Formula & Symmetry & Case & Theory & Remark & Result & measured \\
\hline
HfSiO4 (hafnium silicate) & P-3m1 & - & PBE & - & hole effective mass (harmonic mean over directions) 1.387 m_0 & - \\
Ti2CuAl3 & Cm & +0.75% biaxial strain in the (010) plane & r2SCAN & - & electronic density of states near the Fermi level (within about 0.2 eV) 0.686 states/eV per atom; strain energy E_s 0.885 meV per atom; ⟨σ_∥⟩ (tension positive) 1.268 GPa & - \\
WMo2 & P-3m1 & (0001) biaxial strain, ε = -0.5% & LDA+SOC & - & electronic density of states near the Fermi level (within about 0.2 eV) 0.574 states/eV per atom; mean Fermi velocity ⟨v_F⟩ 7.329 10⁵ m/s & - \\
Ta2CN & P-6m2 & - & PBE & - & mean atomic volume 11 A^3/atom & - \\
RuNb2N3 & P-3m1 & - & TPSS & - & theoretical band gap 0.0 eV & - \\
BaHgPbSe3 & P-6 & under 4 GPa pressure & PBE & - & mean atomic volume 31 A^3/atom & - \\
In3P2As & C2221 & - & MS2 & doubtful: it includes the strain energy of another functional's geometry & E_form -0.2 eV per atom & - \\
ordered Si0.25Ge0.75O2 & Immm & (001) biaxial strain, ε = +3% & PBEsol & - & lattice parameter a 5.845 angstrom; cell parameter along the b axis 6.352 angstrom; c-axis length 6.134 angstrom; ρ_calc 5.454 g/cc; ⟨d_NN⟩ 1.871 angstrom; shortest center-to-vertex distance in the O coordination polyhedron 1.806 angstrom & - \\
SnGe5S6 & Pm & - & PBEsol & - & mean atomic volume 20 A^3/atom & - \\
ordered Sn0.5Ge0.5Se0.5Te0.5 & P4/mmm & - & PET-OMat-S (machine-learned potential) & - & bulk modulus B_0 46 GPa & - \\
Cd3SSe2 & P-3m1 & under 3 GPa pressure & PBE & doubtful & electronic density of states near the Fermi level (within about 0.2 eV) 0.133 states/eV per atom & - \\
BaSnP2O8 & P-3m1 & - & HSE06@PBE & - & theoretical E_g (direct) 5.674 eV & BaSnP2O8 (C2/m): optical gap = 3.65 eV (UV absorption edge, UV-Vis absorption) \\